Computed values

r2SCAN shifted to the HSE06 gap run on monoclinic W3Gd2O12 finished: refractive index nb at 589 nm = 2.04, index of refraction at 589 nm along a principal axis tilted 31° from a = 2.08, refractive index at 589 nm at 11° to the c axis = 2.11
r2SCAN+rVV10 run on Ga2InBa2As4 (C2/m) finished: CIE L* = 68, a* value = -1, b* (CIELAB color) = -6, chroma (C*ab) = 6
DFT-r2SCAN run on Ga2Cu4Ti3 (C2/m) finished: normalized volume derivative of the magnetic moment, (V/M)(dM/dV) = 2.29, hydrostatic bulk modulus = 133 GPa
DFT-r2SCAN run on Hf3ScY2N6 (C2/m) finished: mean atomic volume = 12.4 Å³/atom
r2SCAN+rVV10 shifted to the HSE06 gap run on PbTlPS4 (Pnma) finished: index of refraction for a-polarized light (589 nm) = 2.82, refractive index nb at 589 nm = 2.82, c-axis refractive index at 589 nm = 2.86
DFT-r2SCAN run on PtRh2Ni (I4/mmm) finished: magnetization = 0.50 T, P(EF) = -11 %
r2SCAN+rVV10 run on AgBa2P (R3m) finished: average electron effective mass = 0.46 m_e
r2SCAN+rVV10 run on C6H12N6O10Zn (P-1) finished: n(N 2p) per atom summed over filled states = 2.7, barycentre of the filled part of the N 2p band referenced to the valence band edge Ev = -4.98 eV, n(H 1s) per atom summed over filled states = 0.5, barycentre of the filled part of the H 1s band referenced to the valence band edge Ev = -6.76 eV
DFT-r2SCAN run on BiIn3Mg2 (P-1) finished: Vzz(Bi) = -26.1 ×10²¹ V/m², η of the EFG at Bi = 0.62, magnitude of CQ(Bi) = 266 MHz, highest zero-field quadrupole resonance frequency of the Bi nuclei = 43.0 MHz
DFT-r2SCAN run on MoTiGe4 (C2/m) finished: reflectance at a wavelength of 450 nm = 55 %, reflectance at a wavelength of 550 nm = 52 %, reflectance at a wavelength of 633 nm = 53 %, reflectance at a wavelength of 650 nm = 54 %
r2SCAN+rVV10 run on Tl5I2Cl3 (C2/m) finished: average net Bader charge per Tl atom = 0.67 e, average net Bader charge per I atom = -0.60 e, average net Bader charge per Cl atom = -0.72 e
DFT-r2SCAN run on HfYSbO6 (P-31c) finished: Vzz(Sb) = 2.71 ×10²¹ V/m², η of the EFG at Sb = 0.00, magnitude of CQ(Sb) = 35.6 MHz, highest zero-field quadrupole resonance frequency of the Sb nuclei = 10.7 MHz, Vzz(O) = 7.43 ×10²¹ V/m², η of the EFG at O = 0.38
DFT-r2SCAN run on Mn2TiB4 (Immm) finished: mean imaginary part of the interband dielectric function from 800 to 2500 nm = 32
DFT-r2SCAN run on Rh2CrAl (P4/mmm) finished: CIE L* = 78, a* value = -2, b* (CIELAB color) = 4, chroma (C*ab) = 4
DFT-r2SCAN run on TmNi4P2 (P42/mnm) finished: C_abs/V of a small sphere in water (400–700 nm) = 21 μm²/μm³, C_abs/V of a small sphere in water (700–1350 nm) = 6.3 μm²/μm³
r2SCAN+rVV10 run on KNa2SbBr6 (R3) finished: average electron effective mass = 5.10 m_e